Calculated properties

GGA-PBEsol gives the Ba5Bi2O2(010) surface [C2/m] (11.1 Å film) a theoretical direct gap Eg,dir of 0.160 eV.
BLYP gives the B8 BaO(10-10) surface (16.2 Å film) (remark: doubtful) a theoretical direct gap Eg,dir of 1.845 eV. Experiment gives bulk BaO (NaCl type, Fm-3m) a smallest direct gap of 3.98 eV (single crystal, 2 K, direct gap at X point).
HSE12s gives a (100) film of Rb2PBr5 (about 12 Å thick (on the ordered crystal's own axes), with I for the outermost Br) a theoretical direct gap Eg,dir of 2.889 eV.
HSE12s gives the RbHS(010) surface [P21/m] (15.1 Å film) a theoretical direct gap Eg,dir of 3.939 eV.
HSE predicts that the KIO2F2(100) surface [Pca21] (8.3 Å film) has a theoretical direct gap Eg,dir of 5.748 eV.
HSE predicts that the BaMgBiH(11-20) surface [P3m1] (7.2 Å film) has a theoretical direct gap Eg,dir of 1.908 eV.
WC predicts that the LiAgSO4(100) surface [I-4] (5.1 Å film) has a theoretical direct gap Eg,dir of 2.937 eV.
r2SCAN+D3(BJ) predicts that the Na2TlPO4(100) surface [I-42m] (11.2 Å film) has a theoretical direct gap Eg,dir of 2.907 eV.
r²SCAN predicts that the Al2GaB3N6(10-10) surface [P31m] (8.6 Å film) has a theoretical direct gap Eg,dir of 3.118 eV.
HSE predicts that the Rb2NaLaF6(100) surface [I4/m] (12.7 Å film) has a theoretical direct gap Eg,dir of 6.566 eV.
GGA-PBEsol gives the Ga2NP(010) surface [Cm] (7.0 Å film) a theoretical direct gap Eg,dir of 0.770 eV.
HSE gives a nanosheet of Ge2Bi2Se5 [P-3m1] (2 layers) a theoretical direct gap Eg,dir of 0.880 eV.
HSE predicts that FrGaS2 [C2/c] has a theoretical direct gap Eg,dir of 4.022 eV.
HISS predicts that InAl4P2As3 [Cm] has a theoretical direct gap Eg,dir of 2.951 eV and a hole effective mass (harmonic mean over directions) of 0.303 m_0.
HISS predicts that the MgAgCl3(001) surface [P21/m] (17.7 Å film) has a theoretical direct gap Eg,dir of 4.656 eV.
HISS gives Cs2HOCl [P21/m] a theoretical direct gap Eg,dir of 6.011 eV.
HSE06+D3 gives a nanosheet of MoSSe [R3m] (1 layer) a theoretical direct gap Eg,dir of 2.178 eV and a hole effective mass (harmonic mean over directions) of 0.542 m_0.
LDA predicts that the tetragonal Ag2CdI4(101) surface [I-42m] (22.7 Å film) has a theoretical direct gap Eg,dir of 1.810 eV.
r2SCAN+D3(BJ)-ATM predicts that the La2Zr2O5Te2(101) surface [I4/mmm] (4.1 Å film) has a theoretical direct gap Eg,dir of 1.261 eV.
HISS+SOC predicts that the BaGa3(10-11) surface [P63/mmc] (3.6 Å film) has a theoretical direct gap Eg,dir of 0.547 eV.
HSE predicts that the BaMgAsH(100) surface [P4/nmm] (11.0 Å film) has a theoretical direct gap Eg,dir of 2.033 eV.
TASK gives the KNaGe2As2(11-20) surface [P3m1] (3.8 Å film) a theoretical direct gap Eg,dir of 1.443 eV.
SG4 predicts that the TlCdBr3(001) surface [Pnma] (7.6 Å film) has a theoretical direct gap Eg,dir of 3.259 eV.
HSE03 gives the orthorhombic CaZrO3(001) surface [Pnma] (8.3 Å film) a theoretical direct gap Eg,dir of 5.052 eV.